## trigonal CuAgF6 (P312)
DFT-HSE06 results
calculated bandgap energy: 2.25 eV

## orthorhombic ZnPt5 (Cmmm)
DFT-HSE06 results
calculated bandgap energy: 0.00 eV

## tetragonal TaGeAs (I4mm)
DFT-HSE06 results
calculated bandgap energy: 0.00 eV

## tetragonal Cu3RhTi4 (P4mm)
DFT-HSE06 results
calculated bandgap energy: 0.00 eV

## triclinic HfAg2Cs2Se3S (P1)
mBJ results
calculated bandgap energy: 2.79 eV

## Au5Ag (Cmmm), -1% uniaxial strain along [010]
DFT-PBEsol results
calculated bandgap energy: 0.00 eV

## monoclinic Al2MgSe3S (Cm)
DFT-HSE06 results
calculated bandgap energy: 3.03 eV

## hexagonal CuFe3 (P6_3/mmc)
DFT-HSE06 results
calculated bandgap energy: 0.00 eV